Computed values

Calculations on C36H16F10O2 in P-1, triclinic with r²SCAN+rVV10 yield a principal EFG component Vzz at the O site of -18.3 ×10²¹ V/m², an O quadrupolar asymmetry parameter ηQ of 0.33, a magnitude of the O quadrupole coupling constant of 11.4 MHz and a highest O NQR frequency of 3.34 MHz.
With DFT-r2SCAN, we obtain for Cu2MoO4 in Fd-3m a calculated Eg^dir of 1.03 eV.
Calculations on C13H20Br2O5 in P1, triclinic with DFT-r2SCAN yield a r2SCAN band gap before spin-orbit correction of 4.51 eV.
With DFT-r2SCAN, we obtain for CrPt6Cu5 in Immm, orthorhombic a Cr–Pt nearest-neighbor distance of 2.63 angstrom and a Pt–Cu nearest-neighbor distance of 2.64 angstrom.